Simulation summary

Within transition-state theory on r²SCAN+rVV10, the reaction PhCOOH → C7H5O2* + H* (by C-H scission; PhCOOH = benzoic acid) on clean tungsten (110) surface (cell footprint 1.13 nm², gas pressure set to 10 Pa) (remark: this method missed its lab check on sticking probabilities; assumes that the H is carried off; with estimated vibrations) is found to have a log10 of the net rate per site in s⁻¹ at 150 °C, for this reaction in the absence of competing ones of 2.6, a log10 of the net rate per site in s⁻¹ at 250 °C, for this reaction in the absence of competing ones of 4.1, a log10 of the net rate per site in s⁻¹ at 350 °C, for this reaction in the absence of competing ones of 4.3 and a log10 of the net rate per site in s⁻¹ at 450 °C, for this reaction in the absence of competing ones of 4.2. Within transition-state theory on rev-vdW-DF2//r²SCAN+rVV10, the reaction O-[C3H9Si]* + Ru(EtCp)2 → O-Ru(EtCp)* + [C3H9Si]EtCp (Ru(EtCp)2 = bis(ethylcyclopentadienyl)ruthenium) at a full inhibitor layer of (dimethylamino)trimethylsilane (bound by SiMe3(NMe2) + H* → SiC3H9* + C2H7N; 2.7 per nm²) on amorphous Al2O3 with 7.2 OH per nm² (1.11 nm² cell, gas at 10 Pa) (remark: not checked against measurements; a higher saddle may lie on the way; from a constrained structure, not a true saddle; one patch of a glass that a learned potential made; the slab has a lower form; with estimated vibrations) is found to have a log10 of the net rate per site in s⁻¹ at 150 °C, for this reaction in the absence of competing ones of -45.6, a log10 of the net rate per site in s⁻¹ at 250 °C, for this reaction in the absence of competing ones of -37.3 and a log10 of the net rate per site in s⁻¹ at 350 °C, for this reaction in the absence of competing ones of -31.7. The reaction SiH4 → SiH3* + H* (opening one of the surface's Si-Si bonds) on Cl/Si(100)-(2×1) at one Cl per dimer atom (cell footprint 1.18 nm², gas pressure set to 10 Pa) was studied in transition-state theory on ωB97M-V//r²SCAN+rVV10 (remark: r2SCAN+rVV10 missed its lab check on sticking probabilities; the product can fall back, so it assumes a further step that takes 1 s; with estimated vibrations), where its log10 of the net rate per site in s⁻¹ at 150 °C, for this reaction in the absence of competing ones equals -27.6, its log10 of the net rate per site in s⁻¹ at 250 °C, for this reaction in the absence of competing ones equals -22.0, its log10 of the net rate per site in s⁻¹ at 350 °C, for this reaction in the absence of competing ones equals -18.1 and its log10 of the net rate per site in s⁻¹ at 450 °C, for this reaction in the absence of competing ones equals -15.8. Within transition-state theory on r²SCAN+rVV10, the reaction CH3O3S* + H* → MeSO3H at a full inhibitor layer of methanesulfonic acid (bound by MeSO3H + NH2* → CH3SO3* + NH3; 3.4 per nm²) on amorphous Si3N4 with 4.3×10¹⁴ cm⁻² NH2 and 4.3×10¹⁴ cm⁻² NH (surface cell area 1.16 nm²) (remark: this method missed its lab check on layers' densities and losses; a lower path may exist; its edge-sharing tetrahedra may be unusually reactive; one patch of a glass that a learned potential made; the loss may only thin the layer; the slab has a lower form) is found to have a log10 of the net rate per site in s⁻¹ at 150 °C, for this reaction in the absence of competing ones of -32.0, a log10 of the net rate per site in s⁻¹ at 250 °C, for this reaction in the absence of competing ones of -22.4, a log10 of the net rate per site in s⁻¹ at 350 °C, for this reaction in the absence of competing ones of -15.9 and a log10 of the net rate per site in s⁻¹ at 450 °C, for this reaction in the absence of competing ones of -11.2. Within transition-state theory on optB88-vdW//r²SCAN+rVV10, the reaction AcOH → OAc* + H* (by O-H scission, with the H going to the surface's N; AcOH = acetic acid) on pristine (100) surface of TiN (cell footprint 1.16 nm², gas pressure set to 10 Pa) (remark: r2SCAN+rVV10 missed its lab check on sticking probabilities; its electronic state is in doubt; the product can fall back, so it assumes a further step that takes 1 s; the saddle may be that of another motion) is found to have a log10 of the net rate per site in s⁻¹ at 150 °C, for this reaction in the absence of competing ones of 4.5, a log10 of the net rate per site in s⁻¹ at 250 °C, for this reaction in the absence of competing ones of 2.6, a log10 of the net rate per site in s⁻¹ at 350 °C, for this reaction in the absence of competing ones of 0.1 and a log10 of the net rate per site in s⁻¹ at 450 °C, for this reaction in the absence of competing ones of -1.7. Within transition-state theory on r²SCAN+rVV10, the reaction OH* + PhSH → SPh* + H2O (PhSH = benzenethiol) on methylated amorphous SiO2 (a model of SiOCH), with 2.8 Si-CH3 and 1.4 OH per nm² (1.45 nm² cell, gas at 10 Pa) (remark: this method missed its lab check on sticking probabilities; one patch of a glass that a learned potential made; the slab may have a lower form) is found to have a log10 of the net rate per site in s⁻¹ at 150 °C, for this reaction in the absence of competing ones of -13.6, a log10 of the net rate per site in s⁻¹ at 250 °C, for this reaction in the absence of competing ones of -11.2, a log10 of the net rate per site in s⁻¹ at 350 °C, for this reaction in the absence of competing ones of -9.6 and a log10 of the net rate per site in s⁻¹ at 450 °C, for this reaction in the absence of competing ones of -8.4. Within transition-state theory on optB88-vdW//r²SCAN+rVV10, the reaction O-[C3H9Si]* + Hf(NMe2)4 → O-Hf(NMe2)3* + [C3H9Si]NMe2 (Hf(NMe2)4 = tetrakis(dimethylamido)hafnium) at a full inhibitor layer of (dimethylamino)trimethylsilane (bound by SiMe3(NMe2) + H* → SiC3H9* + C2H7N; 3.4 per nm²) on amorphous TiO2 with 4.1×10¹⁴ OH/cm² (cell footprint 1.46 nm², gas pressure set to 10 Pa) (remark: not checked against measurements; from a constrained structure, not a true saddle; one patch of a glass that a learned potential made; with estimated vibrations) is found to have a log10 of the net rate per site in s⁻¹ at 150 °C, for this reaction in the absence of competing ones of -14.0, a log10 of the net rate per site in s⁻¹ at 250 °C, for this reaction in the absence of competing ones of -12.5 and a log10 of the net rate per site in s⁻¹ at 350 °C, for this reaction in the absence of competing ones of -11.4. Within transition-state theory on r²SCAN+rVV10, the reaction Ru(EtCp)2 → Ru(EtCp)* + EtCp* (Ru(EtCp)2 = bis(ethylcyclopentadienyl)ruthenium) at a full inhibitor layer of benzenethiol (bound by PhSH → C6H5S* + ½ H2; 5.4 per nm²) on clean copper (111) surface (cell footprint 1.48 nm², gas pressure set to 10 Pa) (remark: not checked against measurements; a surface atom is drawn up, over an unknown barrier; from a constrained structure, not a true saddle; the final products' energy is unknown; with estimated vibrations) is found to have a log10 of the net rate per site in s⁻¹ at 150 °C, for this reaction in the absence of competing ones of -41.5, a log10 of the net rate per site in s⁻¹ at 250 °C, for this reaction in the absence of competing ones of -33.7 and a log10 of the net rate per site in s⁻¹ at 350 °C, for this reaction in the absence of competing ones of -28.4. Within transition-state theory on rev-vdW-DF2//r²SCAN+rVV10, the reaction O-H* + HfCl4 → O-HfCl3* + HCl at a full inhibitor layer of hexanethiol (bound by HexSH + OH* → C6H13S* + H2O; 4.2 per nm²) on amorphous HfO2 with 6.7×10¹⁴ OH/cm² (cell footprint 1.19 nm², gas pressure set to 10 Pa) (remark: not checked against measurements; from a constrained structure, not a true saddle; one patch of a glass that a learned potential made; the separated products may be too high; the true top may be higher; with estimated vibrations) is found to have a log10 of the net rate per site in s⁻¹ at 150 °C, for this reaction in the absence of competing ones of -8.8, a log10 of the net rate per site in s⁻¹ at 250 °C, for this reaction in the absence of competing ones of -7.4 and a log10 of the net rate per site in s⁻¹ at 350 °C, for this reaction in the absence of competing ones of -6.4. The reaction [C2H3O2]* + Ru(chd)(CO)3 → [C2H3O2]Ru(chd)(CO)2* + CO (Ru(chd)(CO)3 = tricarbonyl(1,3-cyclohexadiene)ruthenium) at a full inhibitor layer of acetic acid (bound by AcOH → C2H3O2* + ½ H2; 7.6 per nm²) on clean ruthenium (0001) surface (cell footprint 1.57 nm², gas pressure set to 10 Pa) was studied in transition-state theory on r²SCAN+rVV10 (remark: not checked against measurements; an unconfirmed saddle; with estimated vibrations), where its log10 of the net rate per site in s⁻¹ at 150 °C, for this reaction in the absence of competing ones equals -26.6, its log10 of the net rate per site in s⁻¹ at 250 °C, for this reaction in the absence of competing ones equals -22.3 and its log10 of the net rate per site in s⁻¹ at 350 °C, for this reaction in the absence of competing ones equals -19.3. The reaction [C2H3O2]* + MoO2Cl2 → Cl* + [C2H3O2]MoO2Cl* at a full inhibitor layer of acetic acid (bound by AcOH + OH* → C2H3O2* + H2O; 3.9 per nm²), less one molecule per cell, on amorphous Ta2O5 with 4.7×10¹⁴ OH/cm² (cell footprint 1.27 nm², gas pressure set to 10 Pa) was studied in transition-state theory on rev-vdW-DF2//r²SCAN+rVV10 (remark: not checked against measurements; in the adsorbed product the ligand only bridges to the surface; one patch of a glass that a learned potential made; the product can fall back, so it assumes a further step that takes 1 s; the slab has a lower form; with estimated vibrations), where its log10 of the net rate per site in s⁻¹ at 250 °C, for this reaction in the absence of competing ones equals -5.1, its log10 of the net rate per site in s⁻¹ at 400 °C, for this reaction in the absence of competing ones equals -7.0 and its log10 of the net rate per site in s⁻¹ at 550 °C, for this reaction in the absence of competing ones equals -8.2. Within transition-state theory on r²SCAN+rVV10, the reaction BCl3 → BCl2* + Cl* on clean (100) surface of Si0.5Ge0.5 with p(2×2) ordering of buckled dimers (cell footprint 1.22 nm², gas pressure set to 10 Pa) (remark: this method missed its lab check on sticking probabilities; no saddle was found; one random arrangement of the alloy; the product can fall back, so it assumes a further step that takes 1 s) is found to have a log10 of the net rate per site in s⁻¹ at 150 °C, for this reaction in the absence of competing ones of 4.4, a log10 of the net rate per site in s⁻¹ at 250 °C, for this reaction in the absence of competing ones of 4.3, a log10 of the net rate per site in s⁻¹ at 350 °C, for this reaction in the absence of competing ones of 3.1 and a log10 of the net rate per site in s⁻¹ at 450 °C, for this reaction in the absence of competing ones of 1.1. The reaction Si-H* + BuSH → Si-SBu* + H2 (BuSH = butanethiol) on H/4H-SiC(0001) (one H on every first-layer Si) (cell footprint 0.98 nm², gas pressure set to 10 Pa) was studied in transition-state theory on rev-vdW-DF2//r²SCAN+rVV10 (remark: this method missed its lab check on sticking probabilities; on the hexagonally stacked one of this polytype's two terraces), where its log10 of the net rate per site in s⁻¹ at 150 °C, for this reaction in the absence of competing ones equals -21.3, its log10 of the net rate per site in s⁻¹ at 250 °C, for this reaction in the absence of competing ones equals -17.4, its log10 of the net rate per site in s⁻¹ at 350 °C, for this reaction in the absence of competing ones equals -14.7 and its log10 of the net rate per site in s⁻¹ at 450 °C, for this reaction in the absence of competing ones equals -12.7. The reaction HexSH → C6H13S* + H* (by S-H scission; HexSH = hexanethiol) on clean molybdenum (110) surface (cell footprint 1.12 nm², gas pressure set to 10 Pa) was studied in transition-state theory on optB88-vdW//r²SCAN+rVV10 (remark: r2SCAN+rVV10 missed its lab check on sticking probabilities; an upper limit; no saddle was found), where its log10 of the net rate per site in s⁻¹ at 150 °C, for this reaction in the absence of competing ones equals 4.4, its log10 of the net rate per site in s⁻¹ at 250 °C, for this reaction in the absence of competing ones equals 4.3, its log10 of the net rate per site in s⁻¹ at 350 °C, for this reaction in the absence of competing ones equals 4.3 and its log10 of the net rate per site in s⁻¹ at 450 °C, for this reaction in the absence of competing ones equals 4.3. Within transition-state theory on ωB97M-V//r²SCAN+rVV10, the reaction Hf(OiPr)4 → Hf(OiPr)3* + OiPr* (Hf(OiPr)4 = tetraisopropoxohafnium) on amorphous WO3 slab with a surface OH density of 4.1 per nm², modeling the native oxide on tungsten (cell footprint 1.46 nm², gas pressure set to 10 Pa) (remark: r2SCAN+rVV10 missed its lab check on sticking probabilities; one patch of a glass that a learned potential made; the product can fall back, so it assumes a further step that takes 1 s; with estimated vibrations) is found to have a log10 of the net rate per site in s⁻¹ at 150 °C, for this reaction in the absence of competing ones of -11.5, a log10 of the net rate per site in s⁻¹ at 250 °C, for this reaction in the absence of competing ones of -9.3, a log10 of the net rate per site in s⁻¹ at 350 °C, for this reaction in the absence of competing ones of -8.3 and a log10 of the net rate per site in s⁻¹ at 450 °C, for this reaction in the absence of competing ones of -9.6. The reaction O-[C4H12NSi]* + MoCl5 → O-MoCl4* + [C4H12NSi]Cl at a full inhibitor layer of bis(dimethylamino)dimethylsilane (bound by SiMe2(NMe2)2 + H* → SiC4H12N* + C2H7N; 1.9 per nm²) on disordered RuO2 layer on Ru(0001), with 3.8 OH per nm² (a model of ruthenium's native oxide) (1.57 nm² cell, gas at 10 Pa) was studied in transition-state theory on rev-vdW-DF2//r²SCAN+rVV10 (remark: not checked against measurements; a structure isn't fully relaxed; an upper limit; from a constrained structure, not a true saddle; its electronic state is in doubt; one patch of a glass that a learned potential made; the adsorbed precursor is ionized, so this holds only at about one per cell; the final products' energy is unknown; the true top may be higher; with estimated vibrations), where its log10 of the net rate per site in s⁻¹ at 250 °C, for this reaction in the absence of competing ones equals -20.3, its log10 of the net rate per site in s⁻¹ at 400 °C, for this reaction in the absence of competing ones equals -16.2 and its log10 of the net rate per site in s⁻¹ at 550 °C, for this reaction in the absence of competing ones equals -13.6.